First-principles data

LDA on r2SCAN+rVV10 geometries predicts that a w-Al₀.₆₇Sc₀.₃₃N(0001) capacitor (Mo(110) electrodes, shorted, V = 0) (8 cation planes thick, ordered alloy with zigzag chains of the rarer cation, at +1% biaxial strain, bcc Mo strained to fit the film, abrupt single-domain model) (remark: not checked against measurements) has an out-of-plane internal field E_int in the film (positive if parallel to the polarization) of 1.6 MV/cm.

r2SCAN+rVV10 gives the reaction SiH3CH3(g) + H* → SiH2CH3* + H2(g) (exchange with a surface group; the two bonds swap partners) at a surface Si atom on H-covered Si(111) (1.15 nm² cell) a difference in zero-point energy between the transition state and the adsorbed state of -0.06 eV, a zero-point energy correction to the transition-state energy relative to the separated reactants of -0.04 eV, a ZPE contribution to the adsorption energy of the precursor state before reaction of 0.02 eV and a ZPE(separated products) − ZPE(separated reactants) of -0.11 eV.

HSE06 on r2SCAN geometries predicts that an O atom (bonded to 3 In and 1 Ga at 1.87 to 2.39 Å) in a-InGaO (In:Ga = 1:1) (non-defective cell, melt-quench realization 7) (remark: such values missed their lab check; a learned potential made the glass) has an oxygen-17 quadrupolar coupling C_Q of -3.40 MHz.

ωB97X-D3(BJ) gives the gas-phase abstraction Ni(EtCp)2 + CH3 → Ni(cyclo[C(CH2CH2)CHCHCHCH])(EtCp) + CH4 a Hirshfeld stockholder charge on the first product's nickel atom of 0.19 e, a length of the newly formed C–H bond in the second product of 1.10 Å, a Mayer bond order (MBO) of the newly formed C–H bond in the second product of 1.00 and a Hirshfeld charge on C in the second product of -0.17 e.

HSE06 ΔSCF on r2SCAN+rVV10 geometries gives a surface O atom (bonded to O and 3 Hf; 3.6 Å below the adsorbate-free surface's top heavy atom; one of 2 alike) beside reacted XeF2 (split into Xe (with no bond to the surface) and 2 × F (on Hf)) on amorphous HfO2 with 6.7 F per nm² (coverage 0.84 per nm²) (remark: its lab check passed, but had no case like this; one small patch, and a learned potential made the glass; the surface is metastable, as it has a lower form; other products may be lower; less sure, as electrons probably drifted into a level that the hole pulls down) a BE(O 1s) relative to E_vac of the surface prior to adsorption (single-line experimental calibration) of 538.79 eV and an O 1s BE shift from the substrate signal of 3.16 eV.

rev-vdW-DF2 gives subsurface hydrogen occupying an interstitial position in Si-terminated PtSi(011) (cell axes ordered b < a < c, 10.1 atoms/nm² of H (8 per cell), weakest-bound adatom at its most stable site with depth 2.37–4.73 Å, remaining adatoms on the surface) a frequency ν of the softest of the three localized H modes with the host held fixed of 381 cm⁻¹, a second lowest of the three H normal-mode frequencies in a rigid host of 628 cm⁻¹ and a ν_max(H) (highest of 3 modes, fixed host) of 1550 cm⁻¹.

RPBE//rev-vdW-DF2 gives CH2CH2OH adsorbed on Mo(110) precovered with 1.8 CH2CHCHCH2 per nm² (1.12 nm² cell) (remark: the same calculation in rev-vdW-DF2 missed its lab check on clean surfaces; the layer has a lower arrangement that the search missed) a ΔEf (vs. CH₄(g), H₂O(g), H₂(g)) of 2.54 eV and an adsorption energy penalty vs. the clean surface (positive = weaker binding) of 0.34 eV.

HSE06 on r2SCAN geometries predicts that a Ga atom (bonded to 4 O; 3.79 Å from the defect) at interstitial H (charge -1; as H on metal; nearest metals Ga at 1.6 Å, Ga at 2.7 Å, Ga at 3.2 Å, Ga at 3.2 Å and Zn at 3.4 Å) in a-GaZnO (Ga:Zn = 5:1) (remark: such values missed their lab check; a learned potential made the glass; usually not the lowest form at this charge; includes a lasting rearrangement of the glass) has a gallium-71 quadrupolar coupling C_Q of -24.0 MHz.

HSE06 hybrid DFT predicts that an O vacancy with added NH near the interface of amorphous SiO2 on amorphous InGaZnO4 (0.7 Å into the amorphous InGaZnO4 from interface 2) (remark: one site in one model) has a total spin magnetic moment (q = 0) of 0.00 μ_B.

HSE06 ΔSCF on r2SCAN+rVV10 geometries predicts that a C atom (in C10H11HfO; bonded to H, 2 C and Hf; one of 10 alike) of the adsorbed product of the step O-Hf(C5H5)2Cl* + H2O → O-Hf(C5H5)2(OH)* + HCl (earlier: HfCp2Cl2 binds at O-H and loses Cl as HCl) on α-cristobalite SiO2(101) with 4.9 single silanols per nm² (coverage 0.61 per nm²) (remark: not checked against measurements; the product may have lower forms) has a core-level C 1s binding-energy shift (relative to C bonded to H, 2 C and Hf in gaseous HfCp2Cl2) of -0.18 eV.

r2SCAN meta-GGA gives fluorine interstitial at the I2 intrinsic stacking fault on the (0001) plane in Ti (P6₃/mmc) (remark: not checked against measurements; the reference site may not be converged; this method probably overstates the magnetism) a ΔE_seg, most favourable site in the fault, negative values favouring segregation of -0.174 eV.

r2SCAN-D4//ωB97X-D3(BJ) gives the gas-phase dissociative electron attachment e⁻ + Ti(SiH3)(NMe2)3 → Ti(NMe2)3 + SiH3⁻ (remark: not checked against measurements) a thermochemical threshold at 0 K of 1.19 eV.

transition-state theory on r2SCAN+rVV10 predicts that a single Re adatom on bare α-Al2O3(0001) (remark: this method missed its lab check on barriers) has a single-path hopping rate in the most favourable direction at 25 °C of 1.4e+08 s⁻¹, a single-path hopping rate in the most favourable direction at 100 °C of 8.9e+08 s⁻¹, a single-path hopping rate in the most favourable direction at 250 °C of 7.5e+09 s⁻¹ and a single-path hopping rate in the most favourable direction at 400 °C of 2.5e+10 s⁻¹.

ωB97X-D3(BJ) gives the entrance-channel complex of the gas-phase ReF₆ + Al(CH₃)₂Cl → ReClF₅ + Al(CH₃)₂F exchange reaction (multiplicity = 2) an entropy change from the isolated reactants at 298 K and 1 bar of -150.1 J/(mol K), a net Hirshfeld charge on the first reactant moiety of 0.23 e and an integrated spin density on the atoms of reactant 1 of 1.00.

RPBE at r2SCAN's lattice predicts that the point defect Nᵢ in diamond (C) (charge -1, C2v symmetry, local vibrational mode: the highest of 2, mainly a stretch of C-N) has a mode frequency (harmonic) of 1842 cm⁻¹.

rev-vdW-DF2 gives the reaction Ru(Me-amd)2(CO)2* → Ru(Me-amd)2(CO)* + CO* on Ru(0001) precovered with 23.9 B per nm² (1.59 nm² cell, Me-amd: N,N'-dimethylacetamidinate) (remark: this method missed its lab check on clean surfaces' barriers; the surface itself rearranges; the barrier may be too high, as the path starts above the reactants' lowest state; the search may have missed a lower arrangement of the layer) a forward barrier Ea,fwd, referenced to the adsorbed reactant of 2.93 eV.

r2SCAN on HSE06 geometries predicts that the N_Ge–In_Ge center in diamond-cubic Ge (Fd3̄m) (at the measured lattice, charge -1, spin 1/2, about C3v symmetry, nucleus: Ge with 1 N at 2.06 Å and 3 Ge at 2.49 to 2.51 Å, with the most spin, mean of 3 alike) (remark: the cell is far too small for this state; sensitive to the k-mesh) has a N↑ − N↓ in the atom's Voronoi cell of 0.072 electrons.

r2SCAN on HSE06 geometries predicts that a vacancy of O in ZrSiO4 (I41/amd) (charge +1, spin 1/2, about Cs symmetry, nucleus: Zr with 7 O at 2.08 to 2.23 Å, 3.13 Å from the atom with the most spin) (remark: this charge is never the stable one; the isotropic part is numerically unsure by about 3 MHz; the isotropic part lacks core polarization; in a test radical the isotropic part was over 25% off the all-electron value) has a ⁹¹Zr Fermi contact term A_iso of 7.11 MHz.

r2SCAN meta-GGA gives an O atom (of a hydroxyl; neighbours In at 2.26 Å (which has 6 O), In at 2.38 Å (6 O), In at 2.46 Å (6 O); H at 0.970 Å; 0.97 Å from the defect) at interstitial H (charge -1; as a hydroxyl; nearest metals In at 2.5 Å, In at 2.5 Å, In at 2.6 Å, In at 2.9 Å and In at 2.9 Å) in a-InZnO (In:Zn = 5:1) (remark: such values missed their lab check; a learned potential made the glass; the structure isn't a minimum in HSE06; it may ionize in a larger cell; metals trap two of the electrons, and in HSE06 such forms are almost never as stable as charge +1; includes a lasting rearrangement of the glass) an oxygen-17 quadrupolar coupling C_Q of -5.36 MHz and an electric field gradient asymmetry parameter of 0.34.

one-shot HSE06 on r2SCAN+rVV10 orbitals and geometries predicts that a substrate-free Hf₀.₅Zr₀.₅O₂ film 6 cation layers thick, cut parallel to the (100) plane of the non-polar Pbcn crystal (top and bottom each with 1 NH instead of O per 30 Å² cell, alternating atomic layers of Hf and Zr, (hkl) in the 4.9 × 5.7 × 5.2 Å setting) (remark: this method missed its lab check; it may have no barrier to the lower form; sensitive to the arrangement of H; only metastable; the k-mesh can miss a band edge) has a bulk-referenced ionization potential (average of the two surfaces) of 7.55 eV.

dielectric-dependent r2SCAN hybrid on r2SCAN geometries predicts that a vacant C site at the C-core 90° Shockley partial on the (0001) plane of SiC (P6₃mc) (4H polytype, Burgers vector 1/3⟨1-100⟩, line along ⟨11-20⟩, glide plane (0001), core structure: glide set, with the single-period reconstruction, one defect per 12.3 Å of line) (remark: the same calculation in r2SCAN missed its lab check in Si; may include the metastable core's own relaxation) has a dislocation binding energy with the Fermi level at the middle of the band gap, positive if attractive, defect charge +2 in the bulk and 0 at the dislocation core of 4.19 eV.

ωB97M-V//ωB97X-D3(BJ) predicts that the gas-phase abstraction Ru(dmbd)(CO)3 + O → Ru(CH3C(CH2)C(CH2)CH2)(CO)3 + OH (dmbd: 2,3-dimethylbutadiene) has an Eckart tunnelling correction κ for the highest-energy TS at 100 °C of 1, an Eckart tunnelling correction κ for the highest-energy TS at 200 °C of 1, an Eckart tunnelling correction κ for the highest-energy TS at 300 °C of 1 and an Eckart tunnelling correction κ for the highest-energy TS at 400 °C of 1.

r2SCAN meta-GGA predicts that Sn_Ga defect near the interface between amorphous HfO₂ and the amorphous InGaZnO₄ beneath it (6.2 Å from interface 1 in a-InGaZnO₄, coordinated by 4 O) (remark: one site in one model; shallow levels aren't counted) has a thermodynamically stable charge state for all Fermi levels in the gap of amorphous InGaZnO₄ of 1 e.

HSE06 hybrid DFT gives W on Sr's site in Aurivillius-phase SrBi2Ta2O9 (Cmc21) (with the pure elements as reservoirs) (remark: a hybrid suits this metal reservoir poorly; not checked against measurements) a defect formation enthalpy with the Fermi energy at midgap of 2.86 eV, a defect charge state q (EF at midgap) of 4 e, a formation energy in the +4 charge state with the Fermi level at the valence band maximum of -4.65 eV, a formation energy in the +3 charge state with the Fermi level at the valence band maximum of -2.12 eV, a formation energy in the +2 charge state with the Fermi level at the valence band maximum of 0.96 eV and a formation energy in the +1 charge state with the Fermi level at the valence band maximum of 4.36 eV.

PBEsol on r2SCAN geometries gives zinc diffusion via vacancies in Mo₂C (Pbcn) (Mo-site substitution plus Mo vacancy, a < c < b cell convention) (remark: not checked against measurements; activation energies built on it missed their lab check) a diffusion barrier along [001] of 2.87 eV, an upper limit on the migration energy for diffusion in all three dimensions of 2.94 eV and an E_saddle,max (solute hops) − E_min (solute–vacancy pair) of 2.76 eV.

HSE06 on r2SCAN geometries gives an O atom (bonded to 2 In and 1 Ga; 3.46 Å from the defect) at interstitial H (charge -1; as a hydroxyl; nearest metals Ga at 2.5 Å, In at 2.5 Å, In at 2.9 Å, In at 2.9 Å and Ga at 2.9 Å) in a-InGaO (In:Ga = 2:1) (remark: such values missed their lab check; a learned potential made the glass; metals trap two of the electrons, and in HSE06 such forms are almost never as stable as charge +1; includes a lasting rearrangement of the glass) an oxygen-17 quadrupolar coupling C_Q of 3.79 MHz.

r2SCAN-D4//ωB97X-D3(BJ) predicts that the gas-phase ion-pair formation e⁻ + PdMe2(PMe3) → PdMe(PMe3)⁺ + CH3⁻ + e⁻ (remark: not checked against measurements) has a thermochemical threshold at 0 K of 7.81 eV.

B3LYP-D4/C-PCM gives the second transition state in the aqueous oxidation of the Ge-Si bond of Ge(SiH3)(OH)F-SiH3 (a cluster model of SiGe) by peracetic acid (3 further explicit waters, etchant at 1 mol/L, multistep oxidation; at this point: Ge-O forms, Ge-Si breaks, O-O breaks and 2 H transfers) an internuclear distance of the scissile Ge–Si bond to the leaving group of 2.548 Å, an imag. freq. (abs. value) of 161 cm⁻¹, a forming Ge–O bond distance of 2.715 Å and an angle between the forming bond and the leaving-group bond of 41 °.

GGA-PBEsol predicts that the band of the symmetric Hf-N stretch of NH2 bonded to Hf (one mode per cell) at the reacting site before the step N-H* + N-Hf(NH2)3* → (N)2Hf(NH2)2* + NH3 (earlier: HfCl4 binds at N-H and loses Cl as HCl, then NH3 replaces the grafted group's Cl with NH2, releasing HCl (three times)) on AlN(10-10), with one NH2 on each top Al and one H on each top N (0.9 nm² cell) (remark: another conformer than in r2SCAN+rVV10) has an avg. bond length (stretching bonds) of 2.061 Å.

r2SCAN meta-GGA predicts that potassium diffusion via vacancies in IrAl (Pm3̄m) (replacing iridium, with an iridium-site vacancy as its partner) (remark: not checked against measurements; the ideal crystal is unstable in this method; an upper bound; activation energies built on it missed their lab check) has a migration energy for three-dimensional diffusion of 4.74 eV and an E_saddle,max (solute hops) − E_min (solute–vacancy pair) of 0.85 eV.

ωB97M-V/SMD//B3LYP-D4 gives the aqueous reaction with reactants SiH₂(NH₂)₂ and H₂O₂ and products SiH(OH)(NH₂)₂ and H₂O (1 M undissociated species in pure water, implicit solvent only) (remark: checked against only a few measurements) a Gibbs free energy change for the reaction at 25 °C of -446.3 kJ/mol and a ΔE_elec of reaction of -464.7 kJ/mol.

HSE06 on r2SCAN+rVV10 geometries predicts that antipolar orthorhombic (Pbca) ZrO₂ co-doped with 3.12 cat.% Sr and 3.12 cat.% W (zero stress, one Zr₃₀SrWO₆₄ special quasirandom structure (SQS)) (remark: not checked against measurements) has a theoretical energy band gap (counting any defect levels) of 3.91 eV.